dissociation step Mo(H₂O)(NH₂)(ad) → Mo(NH₂)(ad) + H₂O(ad) on β-Mo₂N(001) with mixed Mo/N termination; rev-vdW-DF2 (remark: this method puts whole depositions too far uphill); reaction energy (each species adsorbed separately) 0.22 eV
third transition state in the aqueous cleavage of the Si-O bond of Si(NH2)(OH)2-OSiH3 (a cluster model of silicon oxynitride) by H3PO4, 3 further explicit waters, etchant at 1 mol/L, associative path; at this point: Si-O breaks; ωB97M-V/SMD//B3LYP-D4; Si-O Wiberg bond order (bond to the leaving group) 0.18; intrinsic atomic orbital charge on the central Si 1.90 e; intrinsic atomic orbital charge on the leaving O -0.88 e
gaseous C2F5COF⁺, doublet, cation of: pentafluoropropionyl fluoride; ωB97X-D3(BJ); least positive Hirshfeld charge on one F atom -0.01 e; most positive Hirshfeld charge on one F atom 0.10 e; least positive Hirshfeld charge on one C atom 0.21 e; most positive Hirshfeld charge on one C atom 0.34 e; Hirshfeld charge on the O atom 0.02 e; lowest Hirshfeld spin population on one F atom 0.01
a-SiO₂ (4.1 OH/nm²), reaction O-H* + AlEt3 → O-AlEt2* + C2H6 (AlEt3 = triethylaluminium), A = 1.45 nm², P = 10 Pa; transition-state theory on HSE06-D3(BJ)//r²SCAN+rVV10 (remark: r2SCAN+rVV10 missed its lab check on sticking probabilities; one patch of a glass that a learned potential made; the slab has a lower form); log10 of the net rate per site in s⁻¹, ignoring competing reactions (150 °C) 4.4; log10 of the net rate per site in s⁻¹, ignoring competing reactions (250 °C) 4.3; log10 of the net rate per site in s⁻¹, ignoring competing reactions (350 °C) 4.3; log10 of the net rate per site in s⁻¹, ignoring competing reactions (450 °C) 4.1
unsupported 6-cation-layer Hf₀.₅Zr₀.₅O₂ (100) slab cleaved from the monoclinic P21/c phase, interleaved Hf and Zr planes, top and bottom surfaces each with 1 H₂O adsorbed per 27 Å² cell; r²SCAN+rVV10 (remark: the same calculation in HSE06 missed its lab check; sensitive to the arrangement of H; the k-mesh can miss a band edge); ionisation energy (from the bulk band edge, mean of both faces) 6.91 eV
amorphous InGaZnO4 (cooled at 3 K/ps), In atom (bonded to 5 O; to 6 O without the defect; 1.96 Å from the defect) at an O vacancy holding one H (charge -1; as H on metal; the missing O was bonded to 3 In; nearest metals In at 1.9 Å, In at 1.9 Å, In at 2.0 Å, Zn at 2.9 Å and Ga at 3.5 Å); LAK on r²SCAN geometries (remark: such values missed their lab check, which had only other elements; a learned potential made the glass; metals trap two of the electrons, and in HSE06 such forms are almost never as stable as charge +1; includes a lasting rearrangement of the glass); quadrupole coupling C_Q of ¹¹⁵In -136 MHz
free-standing TiO₂(101) thin film (rutile, P42/mnm, 6 cation layers), 2×1 cell, with 2 × (O replaced by 2 F) on each face per 50 Å² cell; r²SCAN+rVV10 (remark: not checked against measurements); mean bond length of F bound to 1 cation (at the surface) 1.76 Å; mean Bader charge of F bound to 1 cation (at the surface) -0.61 e; mean bond length of F bound to 2 cations (at the surface) 1.99 Å; mean Bader charge of F bound to 2 cations (at the surface) -0.73 e; mean bond length of O bound to 2 cations (at the surface) 1.81 Å; mean Bader charge of O bound to 2 cations (at the surface) -1.04 e
amorphous oxide with a metal composition of In:Ga:Zn = 1:1:4, O atom (bonded to 1 Ga and 2 Zn; 2.96 Å from the defect) at an O vacancy holding one H (charge -1; as H on metal; the missing O was bonded to 1 Ga and 2 Zn; nearest metals Zn at 1.6 Å, Zn at 1.7 Å, Zn at 2.1 Å, Zn at 2.2 Å and Zn at 3.3 Å); r²SCAN (remark: such values missed their lab check; a learned potential made the glass; it may ionize in a larger cell; metals trap two of the electrons, and in HSE06 such forms are almost never as stable as charge +1; includes a lasting rearrangement of the glass); quadrupole coupling C_Q of ¹⁷O 4.53 MHz; field-gradient asymmetry η 0.23
AlHf (Cmcm), Hf monovacancy; r²SCAN; relaxation volume (192-site supercell) -3.9 Å³; distance from the vacant site to the nearest Al atom 2.71 Å
Cl adatom defect on a suspended 1T-ZrSe₂ monolayer; dielectric-dependent range-separated hybrid r²SCAN (remark: such values missed their lab check); transition level above valence band (+1/-1) 0.57 eV; transition level below conduction band (+1/-1) 1.25 eV; transition level relative to the vacuum level (+1/-1) -5.92 eV
clean ruthenium (0001) surface, reaction [C4H9S]* + SiH3(NiPr2) → NiPr2* + [C4H9S]SiH3 (SiH3(NiPr2) = (diisopropylamino)silane) at a full inhibitor layer of butanethiol (bound by BuSH → C4H9S* + ½ H2; 5.7 per nm²), A = 1.57 nm², P = 10 Pa; transition-state theory on rev-vdW-DF2//r²SCAN+rVV10 (remark: not checked against measurements; from a constrained structure, not a true saddle; with estimated vibrations); log10 of the rate constant of the reaction from the adsorbed state in s⁻¹ (250 °C) -50.9
zircon-type HfSiO₄, Hf-site Cu, energetically preferred configuration in each charge state; HSE06 (remark: the supercell may bias an open shell's anisotropy; not checked against measurements); change in formation energy at a hydrostatic volume change of -1.5% (charge -1, Fermi level at the valence band top) -48 meV; change in formation energy at a hydrostatic volume change of +1.5% (charge -1, Fermi level at the valence band top) 23 meV; change in formation energy at -2% biaxial strain in the (001) plane (charge -1, Fermi level at the valence band top) -327 meV; change in formation energy at +2% biaxial strain in the (001) plane (charge -1, Fermi level at the valence band top) 150 meV; change in formation energy at -1% strain under uniaxial stress along [100] in the most favourable orientation (charge -1, Fermi level at the valence band top) -76 meV; change in formation energy at +1% strain under uniaxial stress along [100] in the most favourable orientation (charge -1, Fermi level at the valence band top) 28 meV